{"formula": "RbCu3TeSe", "sg": "P3m1, no. 156", "xc": "GGA-PBEsol", "volume [Å³/atom]": 28.3}
{"formula": "AgHgInSe3", "sg": "Cm", "xc": "GGA-PBEsol", "volume [Å³/atom]": 27.8}
{"formula": "ZnGa2O4", "sg": "Cmcm, no. 63", "xc": "GGA-PBEsol", "volume [Å³/atom]": 9.5}
{"formula": "HgZn2S2Te", "sg": "P3m1, no. 156", "xc": "PET-OMat-S (machine-learned potential)", "volume [Å³/atom]": 25.5}
{"formula": "V2TaMoSi4", "sg": "Pmm2, no. 25", "xc": "HSE06", "volume [Å³/atom]": 14.0}
{"formula": "Ca2ZnO3", "sg": "Immm, no. 71", "xc": "BEEF-vdW", "volume [Å³/atom]": 13.6}
{"formula": "Ga2AlP2As", "sg": "I-4m2, no. 119", "case": "-0.75% biaxial strain in the (001) plane", "xc": "r2SCAN-L", "volume [Å³/atom]": 21.0}
{"formula": "IrPt3", "sg": "Pmmm", "xc": "r²SCAN", "volume [Å³/atom]": 15.0}
{"formula": "In3GaAs2P2", "sg": "Pmm2, no. 25", "xc": "PET-OMAD-S (machine-learned potential)", "volume [Å³/atom]": 25.3}
{"formula": "HgZn5Se6", "sg": "P3m1", "xc": "r²SCAN", "volume [Å³/atom]": 23.8}
{"formula": "In4GaP5", "sg": "Imm2, no. 44", "xc": "PET-OMAD-S+D3(BJ) (machine-learned potential)", "volume [Å³/atom]": 23.6}
{"formula": "Sn2ZnO3", "sg": "C2/m, no. 12", "xc": "HSE06", "volume [Å³/atom]": 17.0}
{"formula": "InB4PSb3As", "sg": "P1, no. 1", "xc": "r²SCAN", "volume [Å³/atom]": 18.2}
{"formula": "CaTiAu2Ge", "sg": "I-4m2, no. 119", "xc": "HSE06", "volume [Å³/atom]": 20.2}
{"formula": "Mg2SeS", "sg": "P-4m2, no. 115", "case": "4 + 4 superlattice", "xc": "r²SCAN", "volume [Å³/atom]": 24.3}
{"formula": "Ti2HfC", "sg": "P63/mmc", "xc": "GGA-PBEsol", "volume [Å³/atom]": 14.9}
{"formula": "TaMo5", "sg": "Cmmm", "xc": "vdW-DF3-opt2", "volume [Å³/atom]": 15.8}
{"formula": "Cd3ZnSe3Te", "sg": "Cm", "case": "at 3 GPa", "xc": "r²SCAN", "volume [Å³/atom]": 27.2}
{"formula": "HgGa2SnAs4", "sg": "I-42m", "xc": "PET-MAD-S 1.6 (machine-learned potential)", "volume [Å³/atom]": 25.6}
{"formula": "Zr5Co", "sg": "P4/mmm, no. 123", "xc": "PET-OMat-S (machine-learned potential)", "volume [Å³/atom]": 20.8}
{"formula": "MgCr2O5", "sg": "Cmcm", "xc": "CHGNet 0.3.0 (machine-learned potential)", "volume [Å³/atom]": 13.2}
{"formula": "CsCuCdS2", "sg": "Cmme", "xc": "r²SCAN", "volume [Å³/atom]": 27.3}
{"formula": "Na6OTe2", "sg": "P-3m1, no. 164", "xc": "r2SCAN+D3(BJ)-ATM", "volume [Å³/atom]": 22.6}
{"formula": "Sc3GaAlN5", "sg": "R3m, no. 160", "xc": "GGA-PBEsol", "volume [Å³/atom]": 12.9}